| crystal | symmetry | system | theory | result |
|---|---|---|---|---|
| Sc5SiTe4 | I4/m | - | r²SCAN | B0 64 GPa |
| SrRhPt2Ga4 | R-3m | - | r²SCAN | Pt–Ga nearest-neighbor distance 2.59 Å; Rh–Ga nearest-neighbor distance 2.62 Å; Sr–Ga nearest-neighbor distance 3.20 Å |
| CaMg3Al8 | P3m1 | - | r²SCAN | elastic stiffness C11 108 GPa; elastic stiffness C12 46.4 GPa; elastic stiffness C13 45.3 GPa; elastic stiffness C33 103 GPa; elastic stiffness C44 30.1 GPa; elastic stiffness C14 2.9 GPa |
| La2Ir3ZnAs4 | P-4m2 | 193Ir Mössbauer spectrum | r²SCAN | average Mössbauer isomer shift (IS) referenced to iridium metal -0.28 mm/s |